At the r2SCAN level, a Ga atom (bonded to 4 O and 1 H; to 5 O without the defect; 1.74 Å from the defect) at interstitial H (charge -1; as H on metal; nearest metals Zn at 1.7 Å, Ga at 1.7 Å, Zn at 2.5 Å, Ga at 2.9 Å and Ga at 3.1 Å) in amorphous Ga-Zn mixed oxide with a molar Ga-to-Zn ratio of 5:1 (remark: such values missed their lab check; a learned potential made the glass; usually not the lowest form at this charge) shows a quadrupole interaction constant C_Q of the ⁷¹Ga nucleus of -24.8 MHz and an EFG asymmetry parameter η of 0.78. At the r2SCAN level, a Ga atom (bonded to 4 O at 1.79 to 1.92 Å) in amorphous Ga-Zn mixed oxide with a molar Ga-to-Zn ratio of 1:1 (non-defective cell, melt-quench realization 6) (remark: such values missed their lab check; a learned potential made the glass) shows a quadrupole interaction constant C_Q of the ⁷¹Ga nucleus of -24.8 MHz and an EFG asymmetry parameter η of 0.33. According to HSE06 on r2SCAN geometries, a Ga atom (bonded to 4 O at 1.82 to 1.89 Å) (the highest in coupling of 5 such) in amorphous In-Ga mixed oxide with a molar In-to-Ga ratio of 1:5 (non-defective cell, melt-quench realization 6) (remark: such values missed their lab check; a learned potential made the glass) has a quadrupole interaction constant C_Q of the ⁷¹Ga nucleus of 11.9 MHz. At the LAK on r2SCAN geometries level, a Ga atom (bonded to 4 O; 3.68 Å from the defect) at an O vacancy holding one H (charge +1; as H on metal; the missing O was bonded to 2 Ga and 1 Zn; nearest metals Ga at 1.7 Å, Zn at 3.0 Å, Ga at 3.0 Å, Ga at 3.2 Å and Ga at 3.5 Å) in amorphous Ga-Zn mixed oxide with a molar Ga-to-Zn ratio of 2:1 (remark: such values missed their lab check; a learned potential made the glass; includes a lasting rearrangement of the glass) shows a quadrupole interaction constant C_Q of the ⁷¹Ga nucleus of -15.5 MHz. At the HSE06 on r2SCAN geometries level, a Ga atom (bonded to 5 O at 1.83 to 2.04 Å) in amorphous In-Ga mixed oxide with a molar In-to-Ga ratio of 1:2 (non-defective cell, melt-quench realization 3) (remark: such values missed their lab check; a learned potential made the glass) shows a quadrupole interaction constant C_Q of the ⁷¹Ga nucleus of -20.1 MHz.